Calculations on the (11-20) surface of Y2In (P63/mmc) (8.0 Å film) with PBEsol yield a density of states within about 0.2 eV of the Fermi level of 1.302 states/eV per atom.
Calculations on a ReTa(100) slab (#65) (film thickness 6.3 Å) with PBE yield a density of states within about 0.2 eV of the Fermi level of 0.819 states/eV per atom.
With revPBE, we obtain for FeB-type HfSi a density of states within about 0.2 eV of the Fermi level of 0.227 states/eV per atom.
Calculations on a rock-salt TiN(001) slab (film thickness 10.5 Å) with PBE yield a density of states within about 0.2 eV of the Fermi level of 0.417 states/eV per atom.
With RPBE, we obtain for an ordered W0.6Mo0.4(010) slab (#69) (film thickness 4.4 Å) a density of states within about 0.2 eV of the Fermi level of 1.039 states/eV per atom.
With PBEsol, we obtain for a MnP-type PdSi(010) slab (film thickness 5.2 Å) a density of states within about 0.2 eV of the Fermi level of 0.398 states/eV per atom.
Calculations on a film with its surfaces parallel to the (010) planes of ordered Sn0.5Ge0.25Si0.25 (thickness ≈ 8 Å, indices referred to the ordered cell, As substituted for the outermost Ge) with PBEsol (remark: doubtful) yield a density of states within about 0.2 eV of the Fermi level of 0.509 states/eV per atom.
With PBE, we obtain for a NiAs-type BiNi(10-10) slab (film thickness 3.6 Å) a density of states within about 0.2 eV of the Fermi level of 1.297 states/eV per atom.